Computed values

Zr substituting for Cu at the (101)[010] symmetric tilt grain boundary in θ-CuAl2, one solute atom per 0.92 nm² by r2SCAN meta-GGA (remark: not checked against measurements; a lower structure of the clean boundary exists; a lower, rearranged form isn't counted; may depend strongly on the coverage) → minimum segregation energy over all sites, relative to a substitutional site in bulk CuAl2 (negative if bound) -1.22 eV